crystal, case, functional, remark, binding energy (positive if bound) relative to interstitial H 5.2 Å into the β-Ga2O3 (Fermi level at the VBM of β-Ga2O3) [eV], binding energy (positive if bound) relative to interstitial H 5.2 Å into the β-Ga2O3 (Fermi level at mid-gap of β-Ga2O3) [eV]
Sn on Ga's site with added H near the interface of amorphous SiO2 on β-Ga2O3(-201), "2.6 Å deep, β-Ga2O3 side of interface 1", r²SCAN, one site in one model; not checked against measurements, -0.36, -0.36